Simulation summary

crystal  symmetry  system  method  calculated band gap [eV]  measured
Cu2Pd3Sb  No. 65  -  DFT-PBEsol  0.00  -
SrSbO2Cl  No. 11  -  DFT-HSE06  4.51  -
HgBiAs  R3m  -  OFR2  0.00  -
CaO  -  -  evGW0@r2SCAN  6.36  band gap 6.9 eV (direct, from optical data)
BiAl2Cs2AsH2  No. 156  1/1 SL  HISS  0.95  -
ZnSnTe2  No. 186  -  DFT-HSE06  0.58  -
Pt3Al3Co2Rh4  No. 65  1/1 SL  TASK  0.00  -
LaCaTe2  No. 123  -  DFT-HSE06  0.00  -
ordered YSn0.5Ge0.5  No. 38  3/3 SL  DFT-r2SCAN  0.00  -
VZrCN  No. 51  -  DFT-HSE06  0.00  -
HfCr2  Fd-3m  -  DFT-HSE06  0.00  -
Ti3Mn3O  P-31m  2 + 2 superlattice  DFT-HSE06  0.00  -
laitakarite (Bi4Se2S)  -  -  HISS+SOC  0.00  -
HfZrIr3Ni3  Pmm2  1 + 1 superlattice  DFT-PBEsol  0.00  -
Mg2AuAgY4  No. 129  2/2 SL  DFT-r2SCAN  0.00  -
SrMg2As2  I4/mmm  -  DFT-HSE06  1.02  -